Relaxed structures from a DFT study of La on Mo's site in free-standing monolayer 2H-MoSe2

They can include metastable forms and reference structures, such as a clean host or a free molecule. Learned potentials proposed many of the starting structures, and made any amorphous part.

A slab (LaMo35Se72, charge +1, net moment 2 μB), relaxed in HSE06:
108
Lattice="19.6876 0 0 -9.8438 17.05 0 0 0 19" pbc="T T F"
Se 6.572 1.901 7.848
Se 9.844 1.902 7.846
Se 13.115 1.901 7.848
Se 0 2.259 7.75
Se 4.933 4.743 7.849
Se 8.208 4.738 7.846
Se 11.48 4.738 7.846
Se 14.755 4.743 7.849
Se -1.672 4.871 7.827
Se 1.672 4.871 7.827
Se -3.291 7.611 7.839
Se 0 7.633 7.84
Se 3.291 7.611 7.839
Se 6.569 7.573 7.844
Se 9.844 7.572 7.849
Se 13.119 7.573 7.844
Se -4.899 10.391 7.843
Se -1.631 10.425 7.838
Se 1.632 10.425 7.838
Se 4.899 10.391 7.843
Se 8.208 10.41 7.847
Se 11.48 10.41 7.848
Se -6.442 13.155 7.814
Se -3.23 13.235 7.84
Se 3.23 13.235 7.84
Se 6.442 13.155 7.814
Se 0 13.253 7.839
Se -7.892 15.912 7.777
Se 7.892 15.911 7.776
Se -4.79 16.064 7.824
Se -1.606 16.097 7.838
Se 1.606 16.097 7.838
Se 4.79 16.064 7.824
Se 3.26 1.887 7.885
Se 16.428 1.887 7.885
Se 9.844 13.314 7.9
La 0 0.031 9.5
Mo 9.844 0.004 9.499
Mo 4.931 2.848 9.5
Mo 8.208 2.846 9.499
Mo 11.479 2.846 9.499
Mo 14.757 2.848 9.5
Mo -1.671 3.04 9.5
Mo 1.671 3.04 9.5
Mo -3.306 5.741 9.5
Mo 3.306 5.741 9.5
Mo 6.571 5.687 9.499
Mo 9.844 5.681 9.499
Mo 13.117 5.687 9.499
Mo 0 5.763 9.5
Mo 4.927 8.519 9.499
Mo 8.201 8.522 9.499
Mo 11.487 8.522 9.499
Mo 14.761 8.519 9.499
Mo -1.645 8.552 9.499
Mo 1.645 8.551 9.499
Mo -6.533 11.324 9.5
Mo 6.533 11.324 9.5
Mo -3.26 11.352 9.499
Mo 0 11.368 9.499
Mo 3.26 11.352 9.499
Mo 9.844 11.361 9.5
Mo -7.999 14.071 9.5
Mo 7.999 14.071 9.5
Mo -4.854 14.165 9.5
Mo -1.616 14.203 9.499
Mo 1.616 14.203 9.499
Mo 4.855 14.165 9.5
Mo -6.372 16.983 9.5
Mo -3.221 17.044 9.5
Mo 3.221 17.044 9.499
Mo 6.373 16.983 9.5
Se 3.26 1.887 11.115
Se 16.428 1.887 11.115
Se 9.844 7.572 11.15
Se 9.844 13.313 11.1
Se 6.573 1.902 11.151
Se 9.844 1.902 11.153
Se 13.115 1.902 11.151
Se 0 2.259 11.25
Se 4.933 4.743 11.151
Se 8.208 4.738 11.153
Se 11.48 4.738 11.152
Se 14.754 4.743 11.15
Se -1.672 4.871 11.172
Se 1.672 4.871 11.173
Se -3.291 7.611 11.16
Se 0 7.633 11.159
Se 3.291 7.611 11.16
Se 6.569 7.573 11.155
Se 13.119 7.573 11.155
Se -4.899 10.391 11.156
Se -1.631 10.425 11.161
Se 1.632 10.425 11.161
Se 4.899 10.391 11.156
Se 8.208 10.41 11.152
Se 11.48 10.41 11.152
Se -6.442 13.155 11.186
Se -3.23 13.235 11.159
Se 3.23 13.235 11.159
Se 6.442 13.154 11.186
Se 0 13.253 11.16
Se -7.892 15.912 11.223
Se 7.893 15.912 11.223
Se -4.789 16.064 11.175
Se -1.606 16.097 11.16
Se 1.606 16.097 11.16
Se 4.79 16.064 11.175

A slab (LaMo35Se72, charge +1), relaxed in HSE06:
108
Lattice="19.6876 0 0 -9.8438 17.05 0 0 0 19" pbc="T T F"
Se 6.568 1.904 7.844
Se 9.845 1.903 7.841
Se 13.114 1.902 7.846
Se 0.009 2.262 7.777
Se 4.932 4.736 7.845
Se 8.208 4.74 7.846
Se 11.481 4.74 7.843
Se 14.755 4.742 7.846
Se -1.674 4.872 7.822
Se 1.672 4.896 7.81
Se -3.293 7.612 7.835
Se -0.003 7.637 7.837
Se 3.295 7.613 7.84
Se 6.57 7.575 7.84
Se 9.845 7.573 7.843
Se 13.119 7.575 7.843
Se -4.899 10.393 7.835
Se -1.633 10.425 7.835
Se 1.632 10.426 7.835
Se 4.899 10.396 7.836
Se 8.203 10.407 7.846
Se 11.484 10.408 7.845
Se -6.463 13.166 7.822
Se -3.233 13.23 7.837
Se 3.235 13.235 7.837
Se 6.463 13.169 7.826
Se 0.001 13.252 7.835
Se -7.883 15.93 7.777
Se 7.894 15.925 7.751
Se -4.769 16.052 7.811
Se -1.604 16.098 7.84
Se 1.608 16.096 7.836
Se 4.792 16.064 7.825
Se 3.233 1.868 7.898
Se 16.424 1.882 7.883
Se 9.84 13.283 7.882
Mo 9.847 0.008 9.496
Mo 4.926 2.843 9.497
Mo 8.207 2.842 9.496
Mo 11.477 2.848 9.496
Mo 14.757 2.847 9.497
Mo -1.679 3.042 9.498
Mo 1.658 3.092 9.498
Mo -3.307 5.742 9.497
Mo 3.303 5.731 9.497
Mo 6.564 5.687 9.496
Mo 9.846 5.685 9.496
Mo 13.119 5.687 9.496
Mo 0.004 5.766 9.497
Mo 4.93 8.524 9.496
Mo 8.204 8.516 9.496
Mo 11.484 8.519 9.496
Mo 14.763 8.524 9.496
Mo -1.648 8.551 9.496
Mo 1.644 8.553 9.496
Mo -6.525 11.316 9.496
Mo -3.263 11.349 9.496
Mo 6.526 11.317 9.497
Mo 0 11.368 9.496
Mo 3.261 11.351 9.496
Mo 9.844 11.356 9.497
Mo -8.051 14.077 9.498
Mo 8.05 14.084 9.498
Mo -4.849 14.172 9.497
Mo -1.616 14.198 9.496
Mo 1.616 14.2 9.496
Mo 4.853 14.17 9.497
Mo -6.34 16.94 9.498
Mo -3.229 17.047 9.496
Mo 3.22 17.045 9.497
Mo 6.378 16.98 9.499
La 9.821 17.039 9.504
Se 3.234 1.868 11.097
Se 6.569 1.904 11.149
Se 13.114 1.902 11.148
Se 16.423 1.883 11.114
Se 4.932 4.737 11.148
Se 8.208 4.74 11.147
Se 11.481 4.74 11.15
Se 14.754 4.743 11.148
Se 9.845 7.573 11.149
Se 13.119 7.575 11.15
Se 8.203 10.406 11.148
Se 11.484 10.407 11.148
Se 9.841 13.282 11.113
Se 9.845 1.903 11.152
Se 0.009 2.266 11.222
Se -1.674 4.874 11.173
Se 1.672 4.898 11.184
Se -3.293 7.613 11.158
Se -0.003 7.638 11.156
Se 3.295 7.613 11.153
Se 6.57 7.575 11.152
Se -4.899 10.393 11.157
Se -1.633 10.425 11.157
Se 1.632 10.426 11.158
Se 4.898 10.395 11.157
Se -6.462 13.165 11.172
Se -3.232 13.23 11.156
Se 3.234 13.235 11.156
Se 6.462 13.167 11.169
Se 0.001 13.252 11.157
Se -7.879 15.928 11.222
Se 7.89 15.923 11.249
Se -4.767 16.052 11.183
Se -1.603 16.098 11.153
Se 1.608 16.096 11.157
Se 4.79 16.064 11.17

A slab (LaMo35Se72, net moment 1 μB), relaxed in HSE06:
108
Lattice="19.6876 0 0 -9.8438 17.05 0 0 0 19" pbc="T T F"
Se 0.001 2.251 7.752
Se -1.67 4.871 7.83
Se 1.671 4.871 7.83
Se -3.291 7.612 7.844
Se 0 7.633 7.844
Se 3.291 7.612 7.844
Se -4.898 10.396 7.844
Se -1.632 10.426 7.844
Se 1.632 10.425 7.844
Se 4.898 10.395 7.844
Se -6.465 13.171 7.832
Se -3.236 13.235 7.845
Se 3.235 13.235 7.844
Se 6.464 13.169 7.832
Se -0.001 13.252 7.844
Se -7.904 15.929 7.751
Se 7.902 15.926 7.752
Se -4.796 16.063 7.831
Se -1.609 16.095 7.844
Se 1.608 16.094 7.844
Se 4.794 16.062 7.831
Se 3.255 1.882 7.892
Se 6.57 1.9 7.853
Se 9.844 1.9 7.852
Se 13.118 1.899 7.853
Se 16.433 1.88 7.892
Se 4.93 4.741 7.853
Se 8.207 4.738 7.852
Se 11.482 4.738 7.852
Se 14.758 4.741 7.853
Se 6.568 7.575 7.852
Se 9.844 7.573 7.852
Se 13.12 7.575 7.852
Se 8.203 10.408 7.853
Se 11.485 10.409 7.853
Se 9.844 13.285 7.89
La -0.001 0.006 9.496
Mo 9.843 0.001 9.504
Mo 4.928 2.846 9.503
Mo 8.207 2.845 9.503
Mo 11.481 2.845 9.503
Mo 14.76 2.845 9.502
Mo -1.663 3.04 9.501
Mo 1.664 3.04 9.501
Mo -3.305 5.741 9.503
Mo 3.306 5.741 9.503
Mo 6.568 5.685 9.503
Mo 9.844 5.683 9.504
Mo 13.121 5.685 9.503
Mo 0 5.765 9.503
Mo -4.923 8.526 9.504
Mo 4.923 8.525 9.504
Mo 8.205 8.518 9.504
Mo 11.483 8.519 9.503
Mo -1.644 8.551 9.503
Mo 1.644 8.551 9.504
Mo -6.526 11.317 9.503
Mo 6.526 11.316 9.503
Mo -3.262 11.353 9.504
Mo 0 11.368 9.504
Mo 3.262 11.352 9.504
Mo 9.843 11.358 9.503
Mo -8.052 14.092 9.501
Mo 8.051 14.091 9.501
Mo -4.854 14.17 9.503
Mo -1.619 14.199 9.504
Mo 1.618 14.199 9.503
Mo 4.853 14.168 9.503
Mo -6.386 16.973 9.502
Mo -3.223 17.043 9.503
Mo 3.222 17.043 9.503
Mo 6.385 16.971 9.501
Se 3.255 1.882 11.112
Se 16.434 1.88 11.11
Se 9.844 13.286 11.113
Se 6.569 1.9 11.153
Se 9.844 1.9 11.155
Se 13.119 1.899 11.153
Se 0.001 2.248 11.248
Se 4.93 4.74 11.153
Se 8.207 4.738 11.155
Se 11.482 4.738 11.154
Se 14.758 4.74 11.153
Se -1.67 4.869 11.174
Se 1.67 4.869 11.175
Se -3.29 7.612 11.163
Se 0 7.632 11.162
Se 3.291 7.611 11.163
Se 6.568 7.574 11.155
Se 9.844 7.573 11.155
Se 13.121 7.575 11.155
Se -4.899 10.396 11.163
Se -1.632 10.426 11.163
Se 1.632 10.425 11.163
Se 4.898 10.395 11.163
Se 8.203 10.409 11.154
Se 11.484 10.409 11.153
Se -6.467 13.172 11.173
Se -3.237 13.236 11.162
Se 3.236 13.235 11.162
Se 6.465 13.17 11.172
Se 0 13.252 11.163
Se -7.908 15.931 11.249
Se 7.906 15.929 11.248
Se -4.797 16.063 11.175
Se -1.609 16.095 11.163
Se 1.608 16.095 11.162
Se 4.796 16.062 11.174

A slab (LaMo35Se72, net moment 3 μB), relaxed in HSE06:
108
Lattice="19.6876 0 0 -9.8438 17.05 0 0 0 19" pbc="T T F"
Se 0.002 2.243 7.748
Se -7.902 15.93 7.748
Se 7.899 15.925 7.747
Se -1.668 4.866 7.83
Se 1.67 4.866 7.83
Se -3.289 7.61 7.844
Se 0.001 7.63 7.844
Se 3.291 7.61 7.844
Se -4.898 10.396 7.844
Se -1.632 10.424 7.844
Se 1.633 10.424 7.844
Se 4.899 10.395 7.844
Se -6.464 13.172 7.83
Se -3.236 13.235 7.844
Se 3.235 13.234 7.844
Se 6.464 13.17 7.83
Se 0 13.251 7.844
Se -4.795 16.063 7.83
Se -1.608 16.094 7.844
Se 1.608 16.094 7.844
Se 4.795 16.061 7.83
Se 3.258 1.881 7.891
Se 6.571 1.899 7.852
Se 9.845 1.899 7.851
Se 13.118 1.898 7.852
Se 16.434 1.878 7.893
Se 4.931 4.74 7.852
Se 8.208 4.738 7.852
Se 11.482 4.738 7.852
Se 14.759 4.74 7.852
Se 6.568 7.575 7.851
Se 9.845 7.573 7.852
Se 13.121 7.575 7.851
Se 8.204 10.41 7.852
Se 11.485 10.41 7.853
Se 9.844 13.29 7.892
Mo 9.844 0.001 9.503
La 19.684 0 9.497
Mo 4.93 2.846 9.502
Mo 8.208 2.845 9.503
Mo 11.482 2.844 9.503
Mo 14.761 2.844 9.502
Mo -1.661 3.035 9.501
Mo 1.664 3.034 9.501
Mo -3.303 5.738 9.503
Mo 3.305 5.738 9.503
Mo 6.568 5.685 9.503
Mo 9.845 5.683 9.503
Mo 13.122 5.685 9.503
Mo 0.001 5.762 9.502
Mo -4.922 8.524 9.503
Mo -1.643 8.549 9.503
Mo 1.644 8.549 9.503
Mo 4.924 8.524 9.503
Mo 8.205 8.519 9.503
Mo 11.485 8.52 9.503
Mo -6.526 11.32 9.503
Mo 6.527 11.318 9.503
Mo -3.262 11.352 9.503
Mo 0 11.366 9.503
Mo 3.262 11.351 9.503
Mo 9.844 11.359 9.502
Mo -8.047 14.094 9.501
Mo 8.046 14.091 9.501
Mo -4.854 14.169 9.503
Mo -1.618 14.199 9.503
Mo 1.618 14.198 9.503
Mo 4.853 14.168 9.502
Mo -6.384 16.973 9.501
Mo -3.222 17.042 9.503
Mo 3.222 17.042 9.503
Mo 6.384 16.97 9.501
Se 3.257 1.88 11.111
Se 16.434 1.878 11.11
Se 9.844 13.291 11.111
Se 6.571 1.899 11.153
Se 9.845 1.9 11.155
Se 13.119 1.899 11.153
Se 4.931 4.74 11.153
Se 8.208 4.738 11.154
Se 11.482 4.738 11.154
Se 14.759 4.739 11.153
Se -1.667 4.864 11.174
Se 1.67 4.864 11.174
Se -3.289 7.609 11.162
Se 0.001 7.629 11.162
Se 3.291 7.609 11.162
Se 6.568 7.574 11.154
Se 9.845 7.574 11.154
Se 13.121 7.575 11.155
Se -4.898 10.396 11.162
Se -1.632 10.424 11.162
Se 1.633 10.424 11.162
Se 4.899 10.395 11.162
Se 8.204 10.41 11.153
Se 11.484 10.411 11.153
Se -6.466 13.174 11.174
Se -3.236 13.235 11.162
Se 3.236 13.234 11.162
Se 6.465 13.171 11.174
Se 0 13.251 11.163
Se -4.797 16.063 11.174
Se -1.609 16.094 11.162
Se 1.609 16.094 11.162
Se 4.796 16.062 11.174
Se 0.002 2.239 11.252
Se -7.905 15.932 11.251
Se 7.903 15.927 11.253

A slab (LaMo35Se72, net moment 1 μB), relaxed in HSE06:
108
Lattice="19.6876 0 0 -9.8438 17.05 0 0 0 19" pbc="T T F"
Se 0.002 2.242 7.751
Se -1.669 4.866 7.83
Se 1.671 4.866 7.832
Se -3.29 7.61 7.844
Se 0 7.63 7.844
Se 3.29 7.61 7.843
Se -4.899 10.396 7.844
Se -1.633 10.424 7.844
Se 1.631 10.423 7.844
Se 4.897 10.394 7.843
Se -6.465 13.172 7.831
Se -3.236 13.235 7.844
Se 3.234 13.233 7.844
Se 6.461 13.168 7.83
Se -0.001 13.251 7.844
Se -7.902 15.931 7.751
Se 7.894 15.924 7.752
Se -4.794 16.064 7.832
Se -1.608 16.094 7.843
Se 1.606 16.093 7.843
Se 4.791 16.061 7.83
Se 3.26 1.883 7.89
Se 6.572 1.9 7.853
Se 9.844 1.9 7.851
Se 13.117 1.899 7.853
Se 16.431 1.878 7.892
Se 4.931 4.741 7.852
Se 8.208 4.738 7.852
Se 11.481 4.738 7.852
Se 14.758 4.74 7.852
Se 6.568 7.575 7.852
Se 9.844 7.574 7.852
Se 13.12 7.575 7.851
Se 8.203 10.41 7.853
Se 11.484 10.411 7.853
Se 9.842 13.29 7.892
Mo 9.843 0 9.503
Mo 4.93 2.846 9.502
Mo 8.208 2.846 9.503
Mo 11.48 2.845 9.503
Mo 14.76 2.844 9.502
Mo -1.662 3.034 9.501
Mo 1.666 3.032 9.502
Mo -3.305 5.738 9.502
Mo 3.307 5.74 9.503
Mo 6.569 5.685 9.503
Mo 9.845 5.683 9.503
Mo 13.121 5.685 9.503
Mo 0 5.762 9.502
Mo -4.923 8.525 9.503
Mo -1.644 8.549 9.503
Mo 1.644 8.549 9.503
Mo 4.922 8.524 9.503
Mo 8.204 8.52 9.503
Mo 11.484 8.52 9.503
Mo -6.527 11.319 9.503
Mo 6.525 11.317 9.503
Mo -3.262 11.352 9.503
Mo -0.001 11.366 9.503
Mo 3.261 11.351 9.503
Mo 9.843 11.36 9.502
Mo -8.048 14.094 9.501
Mo 8.043 14.089 9.501
Mo -4.854 14.169 9.503
Mo -1.619 14.199 9.503
Mo 1.617 14.198 9.503
Mo 4.851 14.167 9.502
Mo -6.385 16.977 9.501
Mo -3.22 17.043 9.503
Mo 3.219 17.041 9.503
Mo 6.379 16.97 9.501
La 9.839 17.047 9.497
Se 3.26 1.882 11.113
Se 16.432 1.877 11.11
Se 9.842 13.291 11.111
Se 6.571 1.9 11.153
Se 9.844 1.9 11.155
Se 13.118 1.899 11.152
Se 0.002 2.238 11.249
Se 4.931 4.741 11.153
Se 8.208 4.738 11.154
Se 11.482 4.738 11.154
Se 14.758 4.739 11.152
Se -1.669 4.865 11.174
Se 1.67 4.865 11.173
Se -3.29 7.61 11.162
Se 0 7.63 11.162
Se 3.29 7.61 11.163
Se 6.568 7.575 11.155
Se 9.844 7.574 11.154
Se 13.12 7.575 11.154
Se -4.899 10.396 11.162
Se -1.633 10.424 11.162
Se 1.631 10.423 11.162
Se 4.897 10.394 11.162
Se 8.203 10.41 11.153
Se 11.484 10.411 11.153
Se -6.466 13.173 11.174
Se -3.237 13.235 11.162
Se 3.234 13.234 11.162
Se 6.462 13.169 11.174
Se -0.001 13.251 11.162
Se -7.905 15.933 11.249
Se 7.898 15.926 11.248
Se -4.796 16.064 11.173
Se -1.608 16.094 11.163
Se 1.607 16.093 11.162
Se 4.792 16.061 11.174

A slab (LaMo35Se72, charge +2, net moment 1 μB), relaxed in HSE06:
108
Lattice="19.6876 0 0 -9.8438 17.05 0 0 0 19" pbc="T T F"
Se -0.006 2.275 7.776
Se -1.672 4.897 7.817
Se 1.678 4.875 7.831
Se 3.295 7.612 7.848
Se 13.118 7.574 7.85
Se -1.631 10.425 7.847
Se 1.632 10.424 7.848
Se 6.435 13.148 7.814
Se -6.439 13.155 7.818
Se -0.001 13.252 7.848
Se -7.876 15.908 7.775
Se 7.856 15.903 7.789
Se 4.759 16.049 7.814
Se -4.783 16.066 7.832
Se -1.605 16.098 7.848
Se 3.27 1.888 7.885
Se 6.578 1.904 7.857
Se 9.843 1.905 7.852
Se 13.119 1.905 7.857
Se 16.453 1.866 7.899
Se 4.937 4.745 7.857
Se 8.21 4.74 7.855
Se 11.479 4.739 7.858
Se 14.755 4.739 7.856
Se -3.295 7.612 7.853
Se 0.004 7.638 7.851
Se 6.571 7.573 7.852
Se 9.844 7.573 7.858
Se -4.9 10.392 7.854
Se 4.9 10.388 7.852
Se 8.209 10.41 7.857
Se 11.48 10.41 7.857
Se -3.228 13.235 7.851
Se 3.224 13.229 7.851
Se 9.842 13.318 7.901
Se 1.602 16.1 7.852
La 0.009 0.004 9.485
Mo 9.841 0.012 9.511
Mo 4.935 2.85 9.508
Mo 8.213 2.849 9.51
Mo 11.481 2.841 9.51
Mo 14.764 2.845 9.507
Mo 1.685 3.041 9.504
Mo -1.664 3.091 9.504
Mo -3.301 5.726 9.509
Mo 3.308 5.741 9.509
Mo 6.574 5.689 9.51
Mo 9.843 5.684 9.51
Mo 13.123 5.69 9.51
Mo -0.003 5.762 9.508
Mo 4.93 8.517 9.51
Mo 8.201 8.523 9.51
Mo 11.488 8.521 9.51
Mo 14.753 8.519 9.511
Mo -1.644 8.554 9.511
Mo 1.65 8.551 9.511
Mo -6.535 11.33 9.51
Mo 3.26 11.347 9.51
Mo 6.533 11.327 9.509
Mo -3.259 11.35 9.511
Mo 0 11.367 9.511
Mo 9.844 11.365 9.508
Mo -8 14.063 9.505
Mo 7.995 14.051 9.505
Mo -4.856 14.167 9.509
Mo -1.614 14.204 9.511
Mo 1.613 14.201 9.511
Mo 4.851 14.168 9.508
Mo 6.322 16.95 9.503
Mo -6.367 16.99 9.505
Mo -3.218 17.045 9.51
Mo 3.232 17.045 9.509
Se 3.268 1.887 11.126
Se 16.455 1.864 11.109
Se 9.842 13.32 11.11
Se 6.576 1.904 11.161
Se 9.844 1.905 11.168
Se 13.121 1.905 11.161
Se -0.006 2.26 11.223
Se 4.936 4.744 11.161
Se 8.209 4.74 11.165
Se 11.48 4.739 11.162
Se 14.756 4.736 11.161
Se -1.67 4.891 11.197
Se 1.676 4.87 11.183
Se -3.294 7.61 11.167
Se 0.004 7.635 11.169
Se 3.295 7.61 11.173
Se 6.571 7.573 11.168
Se 9.844 7.573 11.162
Se 13.117 7.574 11.17
Se -4.901 10.393 11.167
Se -1.631 10.425 11.175
Se 1.632 10.423 11.174
Se 4.901 10.389 11.168
Se 8.21 10.412 11.161
Se 11.479 10.412 11.161
Se -6.443 13.159 11.198
Se -3.23 13.236 11.169
Se 3.226 13.23 11.169
Se 6.438 13.152 11.2
Se -0.001 13.252 11.174
Se -7.889 15.916 11.225
Se 7.869 15.91 11.209
Se -4.788 16.067 11.184
Se -1.606 16.099 11.173
Se 1.604 16.101 11.168
Se 4.766 16.051 11.2

A slab (LaMo35Se72, charge -1, net moment 2 μB), relaxed in r2SCAN+rVV10:
108
Lattice="19.822 0 0 -9.911 17.1663 0 0 0 19" pbc="T T F"
Se 0.003 2.27 7.733
Se -7.985 16.051 7.747
Se 7.997 16.056 7.749
Se 6.61 1.909 7.841
Se 9.914 1.91 7.84
Se 13.218 1.91 7.841
Se 4.96 4.768 7.841
Se 8.263 4.767 7.841
Se 11.565 4.767 7.841
Se 14.868 4.769 7.842
Se -1.676 4.908 7.819
Se 1.682 4.909 7.817
Se 6.612 7.625 7.84
Se 9.914 7.622 7.839
Se 13.216 7.625 7.84
Se -3.309 7.668 7.831
Se 0.003 7.691 7.83
Se 3.316 7.668 7.831
Se -4.929 10.472 7.828
Se -1.641 10.501 7.83
Se 1.648 10.502 7.83
Se 4.937 10.473 7.828
Se 8.259 10.476 7.843
Se 11.57 10.476 7.843
Se -6.535 13.274 7.836
Se -3.263 13.327 7.831
Se 0.004 13.345 7.831
Se 3.271 13.328 7.831
Se 6.544 13.276 7.837
Se -4.835 16.17 7.821
Se -1.62 16.203 7.832
Se 1.627 16.203 7.832
Se 4.845 16.173 7.824
Se 3.265 1.885 7.887
Se 16.561 1.887 7.886
Se 9.915 13.345 7.861
La 0.009 0.034 9.503
Mo 9.914 -0.002 9.497
Mo 4.955 2.86 9.497
Mo 8.263 2.861 9.497
Mo 11.565 2.861 9.497
Mo 14.872 2.86 9.498
Mo -1.665 3.068 9.499
Mo 1.669 3.07 9.499
Mo 6.61 5.72 9.497
Mo 9.914 5.718 9.497
Mo 13.218 5.721 9.497
Mo -3.323 5.785 9.497
Mo 0.003 5.814 9.497
Mo 3.329 5.784 9.497
Mo -4.951 8.589 9.497
Mo -1.651 8.614 9.496
Mo 1.658 8.614 9.496
Mo 4.958 8.589 9.496
Mo 8.263 8.571 9.497
Mo 11.565 8.571 9.497
Mo -6.562 11.393 9.497
Mo -3.283 11.431 9.496
Mo 0.004 11.448 9.496
Mo 3.291 11.432 9.496
Mo 6.57 11.393 9.497
Mo 9.914 11.429 9.498
Mo -8.17 14.196 9.499
Mo 8.179 14.199 9.499
Mo -4.888 14.269 9.497
Mo -1.629 14.294 9.496
Mo 1.636 14.295 9.496
Mo 4.897 14.27 9.497
Mo -6.447 17.072 9.498
Mo 6.459 17.076 9.499
Mo -3.246 17.157 9.497
Mo 3.252 17.158 9.497
Se 3.266 1.886 11.109
Se 16.56 1.888 11.111
Se 9.915 13.344 11.135
Se 6.61 1.909 11.153
Se 9.914 1.91 11.154
Se 13.217 1.91 11.154
Se 4.961 4.769 11.153
Se 8.263 4.767 11.153
Se 11.565 4.767 11.153
Se 14.867 4.769 11.153
Se -1.677 4.91 11.177
Se 1.683 4.911 11.178
Se 6.612 7.625 11.153
Se 9.914 7.622 11.155
Se 13.216 7.625 11.154
Se -3.309 7.669 11.162
Se 0.003 7.692 11.163
Se 3.316 7.668 11.162
Se -4.929 10.472 11.166
Se -1.641 10.502 11.162
Se 1.648 10.502 11.162
Se 4.936 10.473 11.165
Se 8.259 10.475 11.152
Se 11.57 10.475 11.151
Se -6.533 13.273 11.159
Se -3.262 13.327 11.162
Se 0.004 13.344 11.162
Se 3.27 13.328 11.162
Se 6.543 13.275 11.159
Se -4.834 16.17 11.174
Se -1.62 16.203 11.161
Se 1.626 16.203 11.161
Se 4.843 16.172 11.172
Se 0.003 2.274 11.267
Se -7.981 16.049 11.253
Se 7.994 16.054 11.252

A slab (LaMo35Se72, charge -1, net moment 4 μB), relaxed in r2SCAN+rVV10:
108
Lattice="19.822 0 0 -9.911 17.1663 0 0 0 19" pbc="T T F"
Se 0.004 2.257 7.749
Se -7.953 16.04 7.748
Se 7.961 16.04 7.748
Se 6.609 1.91 7.847
Se 9.915 1.914 7.844
Se 13.22 1.91 7.847
Se 4.959 4.768 7.847
Se 8.263 4.77 7.846
Se 11.566 4.771 7.846
Se 14.87 4.768 7.847
Se -1.673 4.919 7.812
Se 1.68 4.919 7.813
Se 6.615 7.628 7.845
Se 9.914 7.63 7.846
Se 13.214 7.628 7.844
Se -3.309 7.666 7.837
Se 0.004 7.695 7.835
Se 3.316 7.666 7.837
Se -4.926 10.467 7.836
Se -1.637 10.498 7.834
Se 1.645 10.498 7.834
Se 4.933 10.467 7.837
Se 8.265 10.493 7.847
Se 11.565 10.493 7.847
Se -6.487 13.257 7.812
Se -3.244 13.321 7.834
Se 0.004 13.341 7.833
Se 3.252 13.321 7.834
Se 6.495 13.257 7.813
Se -4.81 16.161 7.812
Se -1.613 16.204 7.836
Se 1.621 16.204 7.837
Se 4.818 16.161 7.812
Se 3.255 1.879 7.903
Se 16.574 1.879 7.902
Se 9.915 13.413 7.902
La 0.005 0.001 9.497
Mo 9.915 0.002 9.501
Mo 4.957 2.861 9.502
Mo 8.264 2.863 9.502
Mo 11.566 2.863 9.501
Mo 14.872 2.862 9.501
Mo -1.647 3.093 9.501
Mo 1.654 3.093 9.502
Mo 6.612 5.724 9.502
Mo 9.914 5.724 9.502
Mo 13.218 5.724 9.501
Mo -3.319 5.783 9.502
Mo 0.004 5.821 9.502
Mo 3.326 5.783 9.502
Mo -4.952 8.585 9.501
Mo -1.651 8.615 9.502
Mo 1.658 8.615 9.502
Mo 4.959 8.585 9.502
Mo 8.263 8.584 9.502
Mo 11.566 8.584 9.501
Mo -6.562 11.4 9.501
Mo -3.275 11.428 9.501
Mo 0.004 11.446 9.502
Mo 3.282 11.428 9.502
Mo 6.569 11.4 9.502
Mo 9.915 11.448 9.501
Mo -8.056 14.192 9.501
Mo 8.063 14.193 9.501
Mo -4.867 14.258 9.501
Mo -1.62 14.294 9.501
Mo 1.628 14.294 9.501
Mo 4.875 14.258 9.502
Mo -6.404 17.052 9.501
Mo 6.412 17.052 9.501
Mo -3.239 17.155 9.502
Mo 3.247 17.155 9.502
Se 3.255 1.878 11.101
Se 16.574 1.879 11.101
Se 9.915 13.413 11.101
Se 6.61 1.91 11.157
Se 9.915 1.914 11.159
Se 13.22 1.911 11.156
Se 4.96 4.768 11.157
Se 8.264 4.77 11.157
Se 11.566 4.77 11.157
Se 14.869 4.768 11.157
Se -1.673 4.918 11.191
Se 1.68 4.918 11.191
Se 6.615 7.628 11.16
Se 9.915 7.63 11.157
Se 13.214 7.628 11.159
Se -3.309 7.666 11.167
Se 0.004 7.696 11.169
Se 3.316 7.666 11.167
Se -4.926 10.467 11.166
Se -1.638 10.498 11.169
Se 1.645 10.498 11.17
Se 4.933 10.467 11.167
Se 8.265 10.493 11.157
Se 11.565 10.493 11.156
Se -6.488 13.258 11.19
Se -3.244 13.321 11.168
Se 0.004 13.341 11.169
Se 3.252 13.321 11.169
Se 6.495 13.258 11.191
Se -4.811 16.161 11.191
Se -1.613 16.204 11.166
Se 1.621 16.204 11.166
Se 4.819 16.161 11.191
Se 0.003 2.253 11.252
Se -7.956 16.041 11.252
Se 7.964 16.042 11.252
